[r2SCAN+rVV10] GaAs(110), with one OH on each top Ga and one H on each top As, reaction O-H* + Hf(NMe2)4 → O-Hf(NMe2)3* + HNMe2 (first ligand exchange), 1.35 nm² cell (remark: not checked against measurements): adsorption energy of the reactant before it reacts (negative values mean binding) = -1.28 eV, ΔE_rxn from the separated reactants to the separated products = -1.38 eV, E(adsorbed products) − E(separated reactants), before desorption = -2.07 eV, desorption energy of the gaseous product = 0.69 eV
[r2SCAN+rVV10] isolated slab with 16 metal-atom layers built from bulk P21/c HfO2 in the (011) orientation, without adsorbed species (remark: not checked against measurements; the k-mesh can miss a band edge): ionisation energy (mean of both faces) = 6.34 eV, χ (mean of both faces) = 1.85 eV, calculated band gap (counting any surface states) = 4.49 eV
[PBEsol] single-layer CuInP2S6 with the CuInP2S6 structure, +2% equibiaxial strain, geometry optimization from a polar initial guess, dipole moment upward (remark: not checked against measurements): Ev vs. top-surface vacuum level = -5.908 eV, energy of the conduction band bottom with the top-side vacuum level set to zero = -4.367 eV
[r2SCAN+rVV10] one Pt adatom on freestanding monolayer h-BN with a single V_B, in-plane lattice expanded by 6% biaxially (remark: not checked against measurements; leaving the opening costs more): out-of-plane migration barrier through the layer from the landing site = 0.38 eV
[ωB97M-V//ωB97X-D3(BJ)] gas-phase dissociative ionization e⁻ + Co(acac)3 → Co(acac)2 + acac⁺ (rearranged) + 2 e⁻, acac: acetylacetonato (remark: not checked against measurements): 0 K thermochemical threshold energy = 10.09 eV
[RPBE//rev-vdW-DF2] elementary step SiCl3CH3* → SiCl2CH3* + Cl* on the Ru/Si-terminated (110) surface of RuSi in the CsCl structure type (remark: DFT didn't follow the whole path): saddle-point energy with respect to the gaseous reactant = 1.44 eV
[r2SCAN+rVV10] a-WO3 with 4.1 OH/nm² (W native oxide model), reaction O-H* + MoO2Cl2 → O-MoO2Cl* + HCl at a full inhibitor layer of ethanol (bound by EtOH + OH* → C2H5O* + H2O; 3.4 per nm²), surface cell area 1.46 nm² (remark: one patch of a glass that a learned potential made): H–Cl distance between the reacting atoms in the transition state = 1.65 Å, shorter of the two Mo-O distances involved in the reaction at the transition state = 1.95 Å, longer reacting Mo–O bond distance at the saddle point = 3.02 Å, O–H distance between the reacting atoms in the transition state = 1.13 Å, Mo–Cl distance between the reacting atoms in the transition state = 3.15 Å
[HSE06 (partly with r2SCAN force constants) + T-matrix and Boltzmann transport] 4H-SiC (space group P63mc), Mo_C, polytype 4H, h site, charge q = +2, relaxed off-site into a configuration resembling Mo_i–V_C, free-carrier scattering omitted, directional average (remark: the same calculation in r2SCAN missed its lab check on dopants that give free carriers; the defect's scattering is probably a little low; from a small supercell, whose images affect the defect strongly): n_defect for a 10% reduction in κL at 300 K = 1.5e+18 cm^-3, n_defect for a 50% reduction in κL at 300 K = 2.2e+19 cm^-3
[r2SCAN+rVV10] Ruddlesden-Popper phase Ba2TiO4, (001) film at +2% biaxial strain, space group Cmcm (remark: not checked against measurements): calculated band gap = 2.76 eV
[optB88-vdW//r2SCAN+rVV10] clean (0001) surface of ruthenium, reaction Ru(chd)(CO)3 → C9H7O3Ru* + H* (by C-H scission; Ru(chd)(CO)3 = tricarbonyl(1,3-cyclohexadiene)ruthenium) at a full inhibitor layer of pyridine (bound by pyridine → pyridine*; 2.5 per nm²), surface cell area 1.57 nm² (remark: not checked against measurements; no path to this product was searched; the inhibitors move aside, over an unknown barrier): final-state energy with products adsorbed, relative to reactants at infinite separation = -1.72 eV
[transition-state theory on r2SCAN+rVV10] amorphous Si3N4 surface with 4.3 NH2 nm⁻² and 4.3 NH nm⁻², reaction Mo(CO)6 → MoC6O6(NH2)* (in which the surface's Si-N bond parts, with what it took from the surface in brackets) at a full inhibitor layer of butanoic acid (bound by nPrCOOH + NH2* → C4H7O2* + NH3; 4.3 per nm²), 10 Pa gas pressure, 1.16 nm² cell (remark: not checked against measurements; an unconfirmed saddle; its edge-sharing tetrahedra may be unusually reactive; one patch of a glass that a learned potential made; the product can fall back, so it assumes a further step that takes 1 s; the slab has a lower form; with estimated vibrations): log₁₀ of the net reaction rate per surface site (s⁻¹) at 150 °C, side reactions ignored = -22.2, log₁₀ of the net reaction rate per surface site (s⁻¹) at 250 °C, side reactions ignored = -19.2, log₁₀ of the net reaction rate per surface site (s⁻¹) at 350 °C, side reactions ignored = -18.2
[harmonic transition-state theory on optB88-vdW//rev-vdW-DF2] the reaction CH3C(CH2)NCHCNC* → CH3C(CH2)NCHC* + CN* on Ni-terminated δ-Ni2Si(100) (axes b < a < c) (remark: the same calculation in rev-vdW-DF2 missed its lab check on barriers; the surface itself rearranges): base-10 logarithm of the per-site reverse rate constant in s⁻¹ at 300 °C and unit coverages = 1.5